DFT results

| Compound | Space group | System | Theory | Remark | Result |
|---|---|---|---|---|---|
| cuprite (cuprous oxide) | - | (111) facet, 9.7 Å film | DFT-PBEsol | - | mean distance to the nearest neighbour 1.829 Å; distance between the film's outermost nuclei 8.670 Å; shortest distance between two atoms 1.806 Å |
| hexagonal indium (In) | P6₃/mmc | (101̄0) facet, 8.7 Å film | DFT-PBEsol | - | mean distance to the nearest neighbour 3.230 Å; distance between the film's outermost nuclei 6.814 Å; shortest distance between two atoms 3.201 Å |
| L11 NiCu(112̄0) surface | - | 4.9 Å film | DFT-PBEsol | - | mean distance to the nearest neighbour 2.394 Å; distance between the film's outermost nuclei 3.643 Å; shortest distance between two atoms 2.372 Å |
| monoclinic CuGaI₄ | C2/m | 2D form, 3 layers | PBE+D3(BJ) | - | mean distance to the nearest neighbour 2.772 Å; height between the outermost atoms 16.82 Å; mean spacing of the layers 6.657 Å |
| sellaite (magnesium fluoride) | - | (001) facet, 4.6 Å film | DFT-PBEsol | - | mean distance to the nearest neighbour 1.899 Å; distance between the film's outermost nuclei 3.084 Å; shortest distance between two atoms 1.880 Å |
| trigonal In₂AlSb₂As(112̄0) surface | P3m1 | 8.9 Å film | DFT-PBEsol | - | mean distance to the nearest neighbour 2.633 Å; distance between the film's outermost nuclei 7.655 Å; shortest distance between two atoms 2.425 Å |
| orthorhombic Fe₂CoNiB₂(110) surface | Fmm2 | 7.2 Å film | DFT-PBE | - | mean distance to the nearest neighbour 2.035 Å; distance between the film's outermost nuclei 6.416 Å; shortest distance between two atoms 1.916 Å |
| tetragonal RbCuTe(100) surface | P4/nmm | 4.7 Å film | DFT-PBE | - | mean distance to the nearest neighbour 2.796 Å; distance between the film's outermost nuclei 3.165 Å; shortest distance between two atoms 2.592 Å |
| rock-salt scandium monocarbide(001) surface | - | 13.9 Å film | DFT-r2SCAN | - | mean distance to the nearest neighbour 2.310 Å; distance between the film's outermost nuclei 11.64 Å; shortest distance between two atoms 2.297 Å |
| D022 titanium trialuminide(100) surface | - | 5.7 Å film | DFT (LDA) | - | mean distance to the nearest neighbour 2.676 Å; distance between the film's outermost nuclei 3.848 Å; shortest distance between two atoms 2.630 Å |
| tetragonal LaCu₂Si₂(100) surface | I4/mmm | 6.2 Å film | DFT-PBE | - | mean distance to the nearest neighbour 2.543 Å; distance between the film's outermost nuclei 4.352 Å; shortest distance between two atoms 2.383 Å |
| trigonal VSeTe | P3̄m1 | 2D form, 2 layers | PBE+D3(BJ) | - | mean distance to the nearest neighbour 2.550 Å; height between the outermost atoms 9.649 Å; mean spacing of the layers 6.191 Å |
| tetragonal MnFe(110) surface | P4/mmm | 6.9 Å film | DFT-PBEsol | doubtful | mean distance to the nearest neighbour 2.318 Å; distance between the film's outermost nuclei 5.030 Å; shortest distance between two atoms 2.297 Å |
| face-centered cubic palladium(110) surface | - | 4.2 Å film | DFT-PBE | - | mean distance to the nearest neighbour 2.680 Å; distance between the film's outermost nuclei 2.644 Å; shortest distance between two atoms 2.644 Å |
| orthorhombic NbV₂Si₆(001) surface | C222 | 19.3 Å film | DFT-PBE | - | mean distance to the nearest neighbour 2.507 Å; distance between the film's outermost nuclei 17.43 Å; shortest distance between two atoms 2.446 Å |
| tetragonal SrCo₂As₂(101) surface | I4/mmm | 3.8 Å film | DFT-PBE | - | mean distance to the nearest neighbour 2.450 Å; distance between the film's outermost nuclei 2.802 Å; shortest distance between two atoms 2.284 Å |